Calculated properties

| Crystal | Space group | System | Functional | Remark | Result |
|---|---|---|---|---|---|
| wurtzite AlN | P63mc | Ni on Al's site, charge -1, spin 1, about Cs symmetry, nucleus: Al with 4 N at 1.89 to 1.90 Å, 4.95 Å from the atom with the most spin | hybrid DFT (HSE06) | - | ²⁷Al nuclear quadrupole coupling constant (NQCC) 0.75 MHz; quadrupolar asymmetry parameter η_Q 0.08; site spin magnetisation (Voronoi-cell integration) 0.002 electrons; site-projected net spin of p character (PAW sphere) 0.001 electrons |
| α-Al2O3 | R-3c | Ir on Al's site, charge -2, spin 1, about C3 symmetry, nucleus: Al with 6 O at 1.78 to 2.00 Å, 3.63 Å from the atom with the most spin, mean of 3 alike | r²SCAN on HSE06 geometries | this charge is never the stable one | ²⁷Al nuclear quadrupole coupling constant (NQCC) -6.56 MHz; site spin magnetisation (Voronoi-cell integration) 0.002 electrons |